intermetallic TiRuOsAl (F-43m)
functional: r2SCAN
total magnetic moment per atom: 0.00 μB/atom

Sc2In4O9 (scandium indium oxide) (P-3c1)
functional: r2SCAN
total magnetic moment per atom: 0.00 μB/atom

BaW2O6 (barium tungsten oxide) (C2/m)
functional: r²SCAN+U
formation energy from the elements: -2.47 eV atom⁻¹

MnNiSn (Cmcm), (011) surface
functional: r2SCAN
γ_surf: 1.11 J m-2

PbO2 (P-1)
functional: r2SCAN
bulk modulus B: 63 GPa
expt.: PbO2 (rutile type, P42/mnm): bulk modulus = 175 GPa

RaNb2O3 (radium niobium oxide) (I4/mmm)
functional: r2SCAN
total magnetic moment per atom: 0.00 μB/atom

BiAl(AsO3)(BO3) (P1), (010) slab
functional: r2SCAN
remark: may be polar
γ_surf: 0.63 J m-2

Na2ThBr4Cl2 (P42/mnm)
functional: r2SCAN
formation energy from the elements: -2.04 eV atom⁻¹

Ba12Zn11PdZr2S28 (P1)
functional: HSEsol
calculated direct band gap: 2.07 eV
calculated Eg^SOC: 2.02 eV
D_calc: 4.58 g/cm³
signed distance to the hull of all other phases (positive above): 33 meV per atom

SrPd4Sn12 (Im-3)
functional: r²SCAN+rVV10
atomic volume: 24.7 A^3/atom

La3Zn3As3N2 (P2_1/m)
functional: r²SCAN+rVV10
calculated VBM–CBM gap: 0.65 eV

Sc2TiAl6 (I41/amd), (112) surface
functional: r2SCAN
γ_surf: 1.55 J m-2

La2TiO5 (Pnma), O vacancy
functional: r²SCAN, against HSE06's band edges
EC − ED of the O vacancy: 1.05 eV
deepest defect energy level (above the VBM or below the CBM, whichever is closer): 1.05 eV

intermetallic Dy2Os2Sn (C2/c)
functional: PBEsol
D_calc: 12.89 g/cm³
signed distance to the hull of all other phases (positive above): 143 meV per atom
Fermi-level density of states: 0.54 per eV per atom

Ge3N4 (R3c)
functional: HSE06
calculated direct band gap: 3.57 eV

Zr2Ru3OsSi2 (zirconium ruthenium osmium silicide) (R3m), (10-11) slab
functional: r2SCAN
remark: may be polar
γ_surf: 2.58 J m-2

Mg2CdO3 (magnesium cadmium oxide) (C2/m)
functional: r²SCAN+rVV10
bulk modulus B: 161 GPa

PtTe (platinum telluride) (P4/nmm)
functional: r²SCAN+rVV10
signed distance to the hull of all other phases (positive above): 235 meV per atom
Fermi-level density of states: 0.56 per eV per atom

ThSn2O6 (thorium tin oxide) (C2/m)
functional: HSE06
calculated VBM–CBM gap: 4.56 eV

Li2Ti5B12 (lithium titanium boride) (R-3m)
functional: r²SCAN+rVV10
formation energy from the elements: -0.94 eV atom⁻¹

Zn2TeS (I-42d)
functional: r2SCAN
bulk modulus B: 62 GPa

TaSbO5 (P21/c), (011) surface
functional: r2SCAN
γ_surf: 1.19 J m-2

Na3SbO(001) slab (C2/m)
functional: r²SCAN+rVV10
γ_surf: 0.27 J m-2

Ti2OsO6 (titanium osmium oxide) (P4_2/mnm)
functional: r2SCAN
total magnetic moment per atom: 0.00 μB/atom